Computed values

According to HSE, Mg3Pb3Se5Te (P3m1) (on the lattice of Mg3Hg3Se5Te) has a theoretical band gap of 1.0 eV.
According to HISS, In6Co (P4/mmm, No. 123) has a theoretical band gap of 0.0 eV.
At the GGA-PBEsol level, L21 AlPd2Ti shows a theoretical band gap of 0.0 eV.
At the HSE level, SrLi2O2 (P-3m1, No. 164) shows a theoretical band gap of 5.8 eV.
According to GGA-PBEsol, Li2Co5Fe (I4/mmm, No. 139) (uniaxial strain ε = -0.8% along [100]) has a theoretical band gap of 0.0 eV.
According to PBEsol+SOC, Pt2Pd3Si4 (P3m1) (at 2.5 GPa) has a theoretical band gap of 0.0 eV.
According to HSE, ordered Sn0.5Si6.5Pb (P-42m, No. 111) (-1.2% biaxial strain parallel to (001)) has a theoretical band gap of 0.2 eV.
At the DFT-LDA level, BiInCu2 (P4mm, No. 99) (at the lattice parameters of Ni2InBi) shows a theoretical band gap of 0.0 eV.
According to HSE, Ge3Bi2Te6 (R3m, No. 160) has a theoretical band gap of 0.0 eV. When Ge3Bi2Te6 (R-3m) is measured, the band gap is 0.24 eV (0 K).
According to HSE, PtAu5 (P-62m, No. 189) has a theoretical band gap of 0.0 eV.
According to rev-vdW-DF2, Nb3WS7Te (Pm, No. 6) (under an applied pressure of 1.5 GPa) has a theoretical band gap of 0.0 eV.
At the HSE level, GaCoRuTa (F-43m, No. 216) (ε_biax = +2% in the (111) plane, all other strains zero) shows a theoretical band gap of 0.0 eV.
According to HSE, AcLaBa2O4I2 (Pm, No. 6) (Amm2-ordered, unlike-pair fraction 53%) has a theoretical band gap of 4.7 eV.
According to HSE, ordered Ta0.75Nb0.25Ru (I4/mmm, No. 139) (uniaxial strain ε = +1.6% along [110]) has a theoretical band gap of 0.0 eV.
According to HSE, LuY3La2O9 (P3m1, No. 156) (+1.6% biaxial strain parallel to (10-10)) has a theoretical band gap of 5.6 eV.
At the DFT-LDA level, Sn5Si3 (P-4m2) (+2.25% shear strain between [110] and [001]) shows a theoretical band gap of 0.0 eV.
According to GGA-PBEsol, Ba2Sr2Se3Te (I4/mmm) (at 6 GPa) has a theoretical band gap of 1.3 eV.
At the revPBE0 level, Al5GaInP7 (R3m, No. 160) (+1% biaxial strain parallel to (0001)) shows a theoretical band gap of 2.7 eV.
At the GGA-PBEsol level, D023 InPd3 (+1% biaxial strain parallel to (001)) shows a theoretical band gap of 0.0 eV.
At the AM05 level, Pt7Au2 (P-31m, No. 162) (at the lattice parameters of Ru2Pt7) shows a theoretical band gap of 0.0 eV.
At the LC-ωPBE level, Bi3O4At (P4/mmm, No. 123) shows a theoretical band gap of 6.1 eV.
According to HSE, Ta2TiSi2C5 (P3m1) (at 10 GPa) has a theoretical band gap of 0.0 eV.
At the PBEsol+DMFT level, C6H16I2N2Pd (C2/c, No. 15) shows a theoretical band gap of 2.0 eV.
According to HISS, CBrN (Pmmn, No. 59) has a theoretical band gap of 6.9 eV.